Within PBEsol0, In4GaBAs6 in #6 (remark: doubtful: it includes the strain energy of another functional's geometry) is found to have an E_mix (ref. In5BAs6 and Ga5BAs6, both Pm) of 7.929 meV/atom.